Calculated properties

compound  space group  case  theory  ionization energy [eV]
(101) Ag1 F1 Se1 Sr1 surface  P4/nmm  top layer Se, then AgF, from the bulk band edges  HSE06 hybrid DFT  5.80
(001) Al1 As3 Sr3 surface  Cmce  top layer Sr, then 2 Sr, from the bulk band edges  HSE06 hybrid DFT  3.68
(103) Ca1 Mn2 P2 surface  I4/mmm  top layer Mn, then P, from the bulk band edges  r2SCAN meta-GGA  3.64
BaTe2F10  C2/c  (40-1) surface, ending in F (out of 3 F) over TeF (out of TeF2), F (out of TeF2), 2 F (out of 3 F) and Ba, from the bulk band edges  r²SCAN+rVV10  7.59
(11-20) Ba3 Bi1 O6 Sr1 surface  R-3  top layer Ba2O, then O, from the bulk band edges  HSE06 hybrid DFT  2.68
pyrite-type MgTe2  Pa-3  (110) surface, ending in Te over Mg2Te2, from the bulk band edges  HSE06 hybrid DFT  5.55
(10-14) C18H6Ca3O12 surface  R-3  top layer O (out of CaO), then HCO (out of H2C4O), half a plane of C4O2, HC3 (out of H2C4O), Ca (out of CaO) and 2 C, from the bulk band edges  r²SCAN+rVV10  7.47
(100) cubic scandium(III) nitride surface  -  top layer ScN, then ScN, from the bulk band edges  r2SCAN meta-GGA  3.76